Computed values

| Formula | Space group | Case | Functional | Remark | Result | lab value |
|---|---|---|---|---|---|---|
| rhombohedral GeSiC2 | R3m | - | PBEsol on HSE06 bands with spin–orbit coupling | doubtful | isotropic average of the electron mobility at T = 300 K 888.0 cm²/(V s); electron mobility perpendicular to the c axis at 300 K 786.5 cm²/(V s); c-axis electron mobility at 300 K 1091 cm²/(V s); hole mobility at 300 K averaged over x, y and z 325.7 cm²/(V s); basal-plane hole mobility at 300 K 463.0 cm²/(V s); hole mobility along the c axis at 300 K 51.15 cm²/(V s) | - |
| SrCu2Al3 | P6/mmm | - | DFT (LDA) | - | mean atomic volume 17.0 Å³/atom | - |
| Pt2Mo-type Ni2V | - | - | DFT-HSE06 | - | lowest optical-branch frequency at the BZ center (negative for an imaginary mode) 180.6 1/cm | - |
| hexagonal MoHfSi | P-62m | - | MS2 | - | heat of formation -0.57 eV/atom | - |
| tetragonal Fe2LaGe2 | I4/mmm | ε_[100] = +1.6%, uniaxial | MACE-MPA-0 (machine-learned potential) | - | lowest optical-branch frequency at the BZ center (negative for an imaginary mode) 82.08 1/cm | - |
| rhombohedral PbPtF6 | R-3 | cell parameters taken from PdPbF6 | optB88-vdW | - | calculated direct gap Eg,dir 2.455 eV | - |
| α-V2O5 | Pmmn | -3% biaxial strain in the (100) plane | DFT-PBEsol | - | lowest optical-branch frequency at the BZ center (negative for an imaginary mode) 53.17 1/cm; mean high-frequency relative permittivity 5.743; n_avg (long-wavelength limit, mean over directions) 2.396 | unstrained V2O5 (Pmmn): electronic permittivity = 4, refractive index = 2.42 |
| orthorhombic Hg2MgS3 | Immm | - | DFT-PBEsol | - | heat of formation -0.50 eV/atom | - |